[r2SCAN with HSE06 band edges] MoPd on amorphous ZrO2 (remark: a learned potential made the glass; doubtful): hole Schottky barrier = 3.53 eV
[r2SCAN+rVV10 with HSE06 band edges] Fm-3m Au(100) on C2/m BiSe2(100) (remark: this method failed a lab check: a barrier's change between two metals on one substrate): hole Schottky barrier = 0.620 eV
[r2SCAN with hybrid band edges] GaN with an a-Al0.8B0.2O0.6N0.6 overlayer (remark: a learned potential made the glass): valence band lineup (GaN measured from Al0.8B0.2O0.6N0.6) = -0.0340 eV
[r2SCAN with HSE06 band edges] TiTl deposited on a-ZrO2 (remark: a learned potential made the glass; doubtful): hole Schottky barrier = 4.10 eV
[r2SCAN with HSE06 band edges] Ta3Re deposited on a-ZrO2 (remark: a learned potential made the glass; doubtful): hole Schottky barrier = 3.94 eV
[r2SCAN with hybrid band edges] amorphous Al0.7Sn0.3O1.65 on GaN (remark: a learned potential made the glass): valence band lineup (GaN measured from Al0.7Sn0.3O1.65) = 1.58 eV
[r2SCAN with HSE06 band edges] In3Hf deposited on a-HfO2 (remark: a learned potential made the glass; doubtful): hole Schottky barrier = 3.99 eV
[r2SCAN with HSE06 band edges] Al3Co deposited on a-ZrO2 (remark: a learned potential made the glass; doubtful): hole Schottky barrier = 4.26 eV
[r2SCAN with hybrid band edges] GaN with an a-Sr0.7Si0.3O1.3 overlayer (remark: a learned potential made the glass): valence band lineup (GaN measured from Sr0.7Si0.3O1.3) = 0.637 eV
[r2SCAN with hybrid band edges] 4H-SiC with an a-Ti0.8Mg0.2O1.8 overlayer (remark: a learned potential made the glass): valence band lineup (4H-SiC measured from Ti0.8Mg0.2O1.8) = 2.17 eV
[r2SCAN with hybrid band edges] amorphous Si0.7B0.3O1.85 on GaN (remark: a learned potential made the glass): valence band lineup (GaN measured from Si0.7B0.3O1.85) = 2.83 eV
[r2SCAN with HSE06 band edges] Sn3Pt deposited on a-Al2O3 (remark: a learned potential made the glass; doubtful): hole Schottky barrier = 4.07 eV